Simulation summary

Crystal & Space group & Case & Functional & Remark & Result \\
\hline
gas-phase protonolysis TS for W(CH$_{3}$O)F$_{5}$ + CH$_{3}$OH → W(CH$_{3}$O)$_{2}$F$_{4}$ + HF & - & S = 0 pathway & ωB97X-D3(BJ) & - & unsigned imaginary frequency ν$_{i}$ 242 cm⁻¹; Hirshfeld partial charge summed over the first reactant's atoms -0.05 e \\
bixbyite In2O3 & Ia-3 & Hf on In's site next to N on O's site, in its lowest form at each charge & DD-r²SCAN & the pair may not be bound; its two charges lie on unlike sites or axes; not checked against measurements & (+/2+) defect level above the top of the valence band 1.60 eV; linear pressure coefficient of ε(+2/+1) − E$_{VBM}$ -12 meV/GPa; pressure dependence of the (+2/+1) level depth below E$_{C}$, d(E$_{C}$ − E$_{T}$)/dP 47 meV/GPa \\
Ge DB (Ge_2Si back-bonded) near SiO$_{2}$/relaxed Si$_{0.25}$Ge$_{0.75}$(001) & - & 0.5 Å into the Si0.25Ge0.75 from interface 2, total charge +1, reaction: Ge-H → bare Ge + H in a nearby bond & HSE06 & one path at one site in one model; the products have a lower arrangement; this method missed its lab check & E$_{final}$ (ref. neutral passivated site + h⁺ at the Si$_{0.25}$Ge$_{0.75}$ VBM) 1.96 eV \\
aluminum nitride AlN & - & complex formed by Mg substituting for Al and Ga substituting for Al, charge -1, atom: Mg with 4 N at 2.01 to 2.05 Å, part of the defect & PBEsol ΔSCF on r²SCAN geometries & such values missed their lab check, which had only other elements; the frozen core may make Mg's shifts 10 to 20% too large & Mg 2p BE shift referenced to the magnesium-on-aluminum defect with charge -1 -0.01 eV \\
non-crystalline In-Ga oxide of metal composition In:Ga = 1:2 & - & Ga atom (bonded to 5 O at 1.86 to 2.16 Å), pristine structure from quench run 3 & r²SCAN & such values missed their lab check; a learned potential made the glass & gallium-71 quadrupolar coupling C_Q 12.9 MHz; EFG tensor asymmetry 0.81 \\
Sb-substituted anatase TiO$_{2}$ (I41/amd) ([Sb] = 1.8×10²¹ cm⁻³, 6.25% of Ti sites) & - & periodically doped with neutral impurities, r2SCAN cell parameters from before doping, excluding SOC & HSE06 on r²SCAN geometries & not checked against measurements; the Fermi level is uncertain & E$_{F}$ relative to the CB edge 0.529 eV \\
a-SiO$_{2}$ with 1.4 free OH/nm² & - & one impact of a neutral 50 eV Ar atom, incident along the normal, aimed at a point 0.1 Å from the highest Si atom, on a line that passes 1.28 Å from O at the top and 1.96 Å from H 0.1 Å above the top, slab at 0 K, depths below the host's highest atom, negative above it & r²SCAN molecular dynamics & one trajectory, not a mean; a learned potential made the glass & projectile nearest-neighbour distance after 32.6 fs 2.01 Å; projectile nearest-neighbour distance after 49.2 fs 2.51 Å; projectile nearest-neighbour distance after 64.8 fs 3.08 Å; projectile nearest-neighbour distance after 79.8 fs 3.43 Å \\
one S atom on free-standing monolayer h-BN with a four-atom hole (one N and its three neighbours) whose 6 rim atoms are replaced by O & - & - & r²SCAN+rVV10 & not checked against measurements; roughly relaxed, and needn't be a minimum or a saddle & total energy referenced to the isolated atom, held at the widest channel's constriction 0.65 eV \\
2H-MoS2 (P63/mmc) with Ru on 4.17% of the Mo sites (7.7×10²⁰ cm⁻³) & - & bulk layered crystal, periodic array of neutral dopants, at the undoped r2SCAN+rVV10 lattice, site symmetry mm2, no spin-orbit coupling & r²SCAN on r²SCAN+rVV10 geometries & not checked against measurements; another form is close in energy, and other methods may prefer it; the valence band edge is ill-defined & center of the conduction-band Ru d level relative to the valence band edge 1.14 eV; lowest energy of the ruthenium d level in the conduction band, referenced to the top of the valence band 0.88 eV; energy above the valence band edge of the top of the Ru d level in the conduction band 1.32 eV; electron occupancy of the resonant Ru d level in the CB 0.0 %; projection of the conduction-band Ru d level onto the Ru atom 32 % \\
single Ti_N substitutional defect in the first atomic layer of TiN(100) & - & off-site relaxation of Ti & BEEF-vdW on rescaled rev-vdW-DF2 geometries & the same calculation in rev-vdW-DF2 missed its lab check on pure metals; magnetic, but relaxed without spin; metastable, as the impurity lies lower away from the site; reference state: run without spin, though it may be magnetic & E$_{seg}$ (vs. equivalent site 4.3 Å deep, negative when this site is preferred) -3.95 eV \\
Ge & - & complex formed by N on a lattice site and Al on a lattice site, at the measured lattice, charge 0, C3v symmetry, local vibrational mode: the 4th highest of 4 & r²SCAN & - & fraction of the mode's kinetic energy on a Ge atom 2.13 Å from the defect's N atom (2nd largest fraction among 3 such atoms) 0.04; fraction of the mode's kinetic energy on a Ge atom 2.13 Å from the defect's N atom (3rd largest fraction among 3 such atoms) 0.04; angle of the mode eigenvector to a ⟨111⟩ axis at the defect's aluminum atom 0 deg \\
the reaction Ti(CH3)2Cp2* → Ti(CH2)(CH3)Cp2* + H* on Si-terminated C54-TiSi2(111) precovered with 8.8 Cl per nm² & - & 1.82 nm² cell & harmonic transition-state theory on r²SCAN+rVV10//rev-vdW-DF2 & the same calculation in rev-vdW-DF2 missed its lab check on clean surfaces' barriers; the surface itself rearranges; the layer rearranges into a lower form than its reference; the barrier may be far too high, as the path may not begin at the reactant's lowest pose; counts from the reactant's rearranged layer; the top may be too high, as its layer is in a higher form than the reactant's; may include a further rebuilding of the surface; only an estimate, as no saddle converged; may be too fast, as any rise to the separated fragments isn't counted & 200 °C forward rate constant, log10(k/s⁻¹) -18.9; 300 °C forward rate constant, log10(k/s⁻¹) -13.2; 400 °C forward rate constant, log10(k/s⁻¹) -9.2 \\
Re & P63/mmc & Ir on Re's site at the I2 stacking fault on (0001) & r²SCAN & not checked against measurements & segregation energy at the site closest to the fault plane (negative = bound) 0.301 eV; E$_{seg}$ at the most stable site near the fault, negative for binding -0.003 eV \\
the reaction Ta(CH3)2Cl2* → Ta(CH3)Cl2* + CH3* on N-terminated ε-TaN(10-11) & - & - & RPBE//rev-vdW-DF2 & an earlier saddle may be higher & reaction barrier measured from the adsorbed reactant 0.17 eV \\
4H-SiC(0001), with one OH on each top Si atom & - & F atom (in CHF2; bonded to C; one of 2 alike) of reacted CF2 (turned into CHF2 (with H from the slab, on O)), coverage 1.02 per nm² & PBEsol ΔSCF on r²SCAN+rVV10 geometries & an idealized termination; other products may be lower & F 1s binding energy (referenced to the vacuum level of the adsorbate-free surface, calibrated to one measured line) 691.83 eV \\
initially bare Pd(111), after adsorbing 7.6 Br per nm² & - & 0.79 nm² cell & r²SCAN+rVV10 & a rebuilt layer, which a real surface needn't reach; its electronic state is in doubt; r2SCAN+rVV10's magnetism here may be an artefact & q_Br from Bader charge analysis, averaged over added Br with 3 Pd in the first coordination shell -0.27 e; average Br–Pd distance for added Br with 3 bonded Pd neighbours 2.611 Å \\